At the PET-MAD-S 1.6 (machine-learned potential) level, cubic Sn₄Te₃Se (Pm-3m) (remark: doubtful: the cell and its end members may not have kept one structure) shows a formation energy referenced to the Fm-3m phases of SnTe and SnSe of 22.71 meV atom⁻¹.